Compound & Symmetry & Case & Functional & Remark & γ$_{surf}$ [J m⁻²] \\
\hline
HgKS(001) surface & C2/m, No. 12 & 21.3-Å-thick slab & optB88-vdW & doubtful: it includes the strain energy of another functional's geometry & 0.29 \\
Pd$_3$Ti$_5$(110) surface & P4/mmm, No. 123 & 4.1-Å-thick slab & vdW-DF2 & doubtful: it includes the strain energy of another functional's geometry & 1.69 \\